First-principles data

HSE gives Cs4CuAgAs2 [C2/m] a G_H of 5.23 GPa, a Young's modulus E in the Hill approximation of 14.24 GPa, an excess enthalpy over a mechanical mixture of Cmcm Cs2AgAs and Cmcm Cs2CuAs of 1.821 meV atom⁻¹, a Hill-averaged Poisson ratio of 0.361, a longitudinal acoustic velocity (polycrystalline average) of 2.232 km s⁻¹ and a v_t (polycrystal) of 1.041 km s⁻¹.
HSE gives Co2PtNi3Al6 (100) [P2/m] (6.1 Å film) a magnetization M of 0.23 μB/atom.
PET-OMAD-S+D3(BJ) (machine-learned potential) predicts that VSe2H [R3m] has an average volume per atom of 13.5 Å³/atom.
r²SCAN gives substitutional gallium on the platinum site (GaPt) in γ′-Pt3Al (1 in 24) a N(E) within ~0.4 eV of E_F of 0.458 states/eV per atom.